Computed values

When the gas-phase reaction Sr(OEt)2 → SrH(OEt) + MeCHO is calculated with ωB97M(2)//PBE0-D3(BJ) (remark: not checked against measurements), the heat of reaction at 298 K (ΔH, negative if exothermic) is 222.5 kJ/mol.